Calculated properties

Calculations on the point defect Bi_Pb in NbFePb2O6 (space group #139) (1-in-6 replacement) with hybrid DFT (HSE06) (remark: not the ground state) yield a net spin moment of the cell of 14 μB and a largest spin moment on one atom of 4.135 μB. Calculations on the point defect Si_Bi in RhBiF6 (space group #148) (1-in-4 replacement) with MS-B86bl yield a net spin moment of the cell of 1 μB and a largest spin moment on one atom of 0.297 μB. With r2SCAN+D4, we obtain for the neutral point defect V_In in AlInAsSb (space group #31) (cell size N_atoms = 32) (remark: doubtful) a net spin moment of the cell of 0.380 μB and a largest spin moment on one atom of 0.260 μB. Calculations on the neutral point defect H_i in PbLaSbO6 (space group #149) (cell size N_atoms = 27) with MGGAC yield a net spin moment of the cell of 0.998 μB and a largest spin moment on one atom of 0.324 μB. Calculations on the point defect Bi_Te (site 2 of 2) in Ga8Te2Se5S (space group #1) (1-in-4 replacement) with HSE06+D3(BJ) (remark: doubtful) yield a net spin moment of the cell of 0.000 μB and a largest spin moment on one atom of 0.000 μB. With DFT (r2SCAN), we obtain for the neutral point defect V_Cd (site 3 of 5) in Cd5MgS6 (space group #156) (cell size N_atoms = 48) (remark: doubtful: the moment doesn't fit the electron count, so bands are partly filled on this k-mesh) a net spin moment of the cell of 1.878 μB and a largest spin moment on one atom of 0.353 μB. Calculations on a vanadium substitutional on Sc (12-fold site) in Sc4CSe3 (space group #65) (1-in-16 replacement) with hybrid DFT (HSE06) yield a net spin moment of the cell of 1.543 μB and a largest spin moment on one atom of 2.129 μB. Calculations on the point defect Fe_Zr in V2ZrO7 (space group #205) (1-in-4 replacement) with DD-r2SCANH yield a net spin moment of the cell of 2 μB and a largest spin moment on one atom of 2.033 μB. With r2SCAN+rVV10, we obtain for the point defect Bi_Te in chalcopyrite InAgTe2 (1-in-16 replacement) a net spin moment of the cell of 1 μB and a largest spin moment on one atom of 0.302 μB. Calculations on the point defect Ba_Rb (site 3 of 3) in Zn2KRb3Ge2 (space group #6) (1-in-12 replacement) with MS-PBEl (remark: doubtful) yield a net spin moment of the cell of 0.232 μB and a largest spin moment on one atom of 0.007 μB. Calculations on the point defect Co_Bi in trirutile-type Bi2MgO6 (1-in-8 replacement) with r2SCAN+rVV10 yield a net spin moment of the cell of 2 μB and a largest spin moment on one atom of 1.237 μB. With DFT (PBEsol), we obtain for a neutral La vacancy (site 1 of 2) in SrLa2HfO6 (space group R3) (40-atom cell) a net spin moment of the cell of 3 μB and a largest spin moment on one atom of 0.470 μB. With DD-r2SCANH, we obtain for the point defect Al_Zn (site 2 of 2) in Zn2Be2MgS5 (space group #160) (1-in-6 replacement) (remark: doubtful) a net spin moment of the cell of 0.000 μB and a largest spin moment on one atom of 0.000 μB. Calculations on the point defect As_Ag in AlAgS2 (space group #156) (1-in-9 replacement) with DFT (PBEsol) (remark: doubtful: the moment doesn't fit the electron count, so bands are partly filled on this k-mesh) yield a net spin moment of the cell of 1.85 μB and a largest spin moment on one atom of 0.376 μB. Calculations on the point defect N_O (site 2 of 3) in WBaO4 (space group #11) (1-in-16 replacement) with DFT (r2SCAN) yield a net spin moment of the cell of 0.999 μB and a largest spin moment on one atom of 0.505 μB. With r2SCAN+D3(BJ), we obtain for the point defect Ag_Sn in rhombohedral SnCdO3 (dopant: Ag, 25%) a net spin moment of the cell of 1 μB and a largest spin moment on one atom of 0.301 μB. With DFT (PBEsol), we obtain for the point defect Mn_Cu in 3R-CuYO2 (1-in-7 replacement) a net spin moment of the cell of 4 μB and a largest spin moment on one atom of 3.376 μB. Calculations on Pt substituting for Zn in chalcopyrite ZnSiP2 (space group I-42d) (25% Pt) with DFT (r2SCAN) (remark: doubtful) yield a net spin moment of the cell of 0.004 μB. Calculations on the point defect Cd_Bi in NbBiMnO5 (space group #1) (1-in-4 replacement) with r2SCAN+rVV10 yield a net spin moment of the cell of 1 μB and a largest spin moment on one atom of 4.288 μB. Calculations on the point defect Se_I (3-fold site) in In2SrI4 (space group #12) (1-in-20 replacement) with r2SCAN+rVV10 yield a net spin moment of the cell of 1 μB and a largest spin moment on one atom of 0.173 μB. Calculations on the neutral point defect V_Cu in CuLa2LiO2S2 (space group #115) (cell size N_atoms = 32) with DFT (r2SCAN) (remark: doubtful: the moment doesn't fit the electron count, so bands are partly filled on this k-mesh) yield a net spin moment of the cell of 0.674 μB and a largest spin moment on one atom of 0.101 μB. Calculations on the neutral point defect Sb_Al (next to 1 As and 3 P) in Al4PAsSb2 (space group #160) (cell size N_atoms = 32) with DFT (PBEsol) (remark: doubtful) yield a net spin moment of the cell of 0.139 μB and a largest spin moment on one atom of 0.018 μB. With DFT (r2SCAN), we obtain for the point defect Mg_Ga in Al5GaAs2Sb4 (space group #156) (1-in-4 replacement) (remark: doubtful: the moment doesn't fit the electron count, so bands are partly filled on this k-mesh) a net spin moment of the cell of 0.556 μB and a largest spin moment on one atom of 0.065 μB. With DFT (r2SCAN), we obtain for the point defect Si_P (site 3 of 3) in Al4Ga2P3As3 (space group #8) (1-in-6 replacement) (remark: doubtful) a net spin moment of the cell of 0.219 μB and a largest spin moment on one atom of 0.048 μB.